{"compound": "Ni₃Pt₄Os", "space_group": "I4/mmm, tetragonal", "method": "AM05", "remark": "doubtful: it includes the strain energy of another functional's geometry", "formation energy per atom [eV/atom]": 0.02}